First-principles data

Calculations on the gas-phase dissociative electron attachment e⁻ + InMe(OMe) → In(OMe) + CH3⁻ with CCSD(T)//ωB97X-D3(BJ) (remark: not checked against measurements) yield a thermochemical threshold energy at 0 K of 0.54 eV. With B2GP-PLYP-D3(BJ)//ωB97X-D3(BJ), we obtain for the gas-phase dissociative ionization e⁻ + Si(iPr)F3 → Si(iPr)F2⁺ + F + 2 e⁻ (remark: not checked against measurements) a thermochemical threshold energy at 0 K of 14.33 eV.